Compound; Space group; Case; Functional; Result
Ti4Os5Ge(0001) surface; R-3m, no. 166; -; r2SCAN; vacuum work function 4.61 eV
CuAg5Zn4Al2; Pmm2, no. 25; -; PBEsol; "density ρ 8.47 g/cc; energy relative to competing phases 41 meV/atom; N(EF) 0.26 per eV per atom"
La16Ni7VO24F16; P1, no. 1; -; r2SCAN+U; mean atomic volume 13.6 Å³/atom
Tl2Ag2TiTe4; P4_2/mcm, no. 132; V_Ag× defect, at the Ag-rich extreme; r2SCAN; energy of formation 0.74 eV